Computed values

[DFT (r2SCAN)] Ta2CB (P-3m1): heat of formation = -0.25 eV per atom
[DFT (r2SCAN)] TiCuGaAl (Pmmm): heat of formation = -0.42 eV per atom
[vdW-DF-C09] Ti3Rh (Pm-3n): heat of formation = -0.44 eV per atom
[vdW-DF3-opt1] In2BiSbS2 (Cm): heat of formation = -0.37 eV per atom
[PBEsol+D3(BJ)] RbNa2BN2 (I4/mmm): heat of formation = -0.78 eV per atom
[MS-B86bl] BiNbO4 (I41/a): heat of formation = -1.98 eV per atom
[vdW-DF3-opt1] Sc5N4 (R-3m): heat of formation = -2.00 eV per atom
[DFT-LDA] ordered InSe0.75S0.25 (Cm): heat of formation = -0.50 eV per atom